Simulation summary

| formula | space group | system | theory | remark | result |
|---|---|---|---|---|---|
| CaRh3Si2 | No. 191 | - | WC | - | average DOS within approximately ±0.2 eV of the Fermi level 0.298 states/eV per atom |
| Ta3B2 | P4/mbm | -3% biaxial strain in the (110) plane | PBEsol | - | average DOS within approximately ±0.2 eV of the Fermi level 0.270 states/eV per atom; strain energy per atom 41.51 meV atom⁻¹; mean biaxial stress (tension positive) -18.80 GPa |
| FeNi6Cu | P4/mmm | - | r2SCAN | - | average DOS within approximately ±0.2 eV of the Fermi level 0.766 states/eV per atom; near-EF spin polarization -58.62 %; maximum local spin moment 3.141 μB; orbital magnetic moment μL of the most magnetic species 0.054 μB |
| ZnGaSnBi3 | No. 44 | - | optB86b-vdW | - | average DOS within approximately ±0.2 eV of the Fermi level 0.156 states/eV per atom |
| Ta3NbRu4 | No. 139 | +1.6% uniaxial strain along [110] | PBEsol | - | average DOS within approximately ±0.2 eV of the Fermi level 0.850 states/eV per atom; strain energy per atom 3.980 meV atom⁻¹; uniaxial normal stress (compression negative) 4.859 GPa |
| InMn2Rh3 | No. 123 | +1.6% uniaxial strain along [001], other dimensions held | BLYP | - | average DOS within approximately ±0.2 eV of the Fermi level 0.655 states/eV per atom; near-EF spin polarization 69.88 %; maximum local spin moment 3.434 μB |
| W3Mo5 | No. 44 | - | r2SCAN+SOC | - | average DOS within approximately ±0.2 eV of the Fermi level 0.477 states/eV per atom |
| In2Pb | No. 225 | - | LDA | doubtful | average DOS within approximately ±0.2 eV of the Fermi level 0.263 states/eV per atom |
| Hf2Ni3CuAl2 | P3m1 | at 6 GPa | OFR2 | - | average DOS within approximately ±0.2 eV of the Fermi level 0.397 states/eV per atom |
| SrCaPd2Al4Si2 | No. 5 | +2.4% biaxial strain in the (100) plane | MN15-L | - | average DOS within approximately ±0.2 eV of the Fermi level 0.253 states/eV per atom |
| ScPt2Zn | No. 225 | - | r2SCAN | - | average DOS within approximately ±0.2 eV of the Fermi level 0.502 states/eV per atom; mean magnitude of the group velocity on the Fermi surface 7.193 10⁵ m/s |
| CaPdSi3 | No. 65 | on the lattice of CaNiSi3 | HSE06 | - | average DOS within approximately ±0.2 eV of the Fermi level 0.245 states/eV per atom |
| CoAl6Ge2 | No. 174 | -3% uniaxial strain along [11-20] | r2SCAN | - | average DOS within approximately ±0.2 eV of the Fermi level 0.317 states/eV per atom; strain energy per atom 3.933 meV atom⁻¹; uniaxial normal stress (compression negative) -2.123 GPa |
| Ga2NP | No. 160 | at 8 GPa | r2SCAN | - | average DOS within approximately ±0.2 eV of the Fermi level 0.056 states/eV per atom |
| RhNiCuAl | No. 47 | - | LDA | - | average DOS within approximately ±0.2 eV of the Fermi level 0.395 states/eV per atom; mean magnitude of the group velocity on the Fermi surface 3.637 10⁵ m/s |
| InAlTe2 | R-3m | - | HSE06 | - | average DOS within approximately ±0.2 eV of the Fermi level 0.132 states/eV per atom |
| V2CrMn | No. 225 | - | r2SCAN | - | average DOS within approximately ±0.2 eV of the Fermi level 0.626 states/eV per atom; mean magnitude of the group velocity on the Fermi surface 4.483 10⁵ m/s; GH 105.4 GPa; polycrystalline Young's modulus (Hill) 277.0 GPa; C11 477.2 GPa; C12 133.8 GPa |
| Co2TaSi2 | No. 139 | +1.2% biaxial strain in the (100) plane | SG4 | - | average DOS within approximately ±0.2 eV of the Fermi level 0.471 states/eV per atom; strain energy per atom 4.084 meV atom⁻¹; mean biaxial stress (tension positive) 4.447 GPa |
| FeCu2Ga | No. 123 | on the lattice of FeNi2Ga | r2SCAN | - | average DOS within approximately ±0.2 eV of the Fermi level 0.537 states/eV per atom; mean magnitude of the group velocity on the Fermi surface 4.670 10⁵ m/s; near-EF spin polarization -38.20 %; maximum local spin moment 2.622 μB |
| La2Pt3Zn3 | No. 38 | - | r2SCAN | - | average DOS within approximately ±0.2 eV of the Fermi level 0.523 states/eV per atom |
| Sn3Cd2SeTe4 | No. 160 | - | r2SCAN | - | average DOS within approximately ±0.2 eV of the Fermi level 0.063 states/eV per atom |
| ZrNbS4 | No. 10 | - | MS-B86bl | - | average DOS within approximately ±0.2 eV of the Fermi level 0.403 states/eV per atom |
| β-molybdenum digermanide | - | - | rSCAN | - | average DOS within approximately ±0.2 eV of the Fermi level 0.163 states/eV per atom; mean magnitude of the group velocity on the Fermi surface 4.154 10⁵ m/s |
| Mn2AgSnS4 | No. 82 | - | v2-sregTM | - | average DOS within approximately ±0.2 eV of the Fermi level 0.598 states/eV per atom; maximum local spin moment 4.099 μB |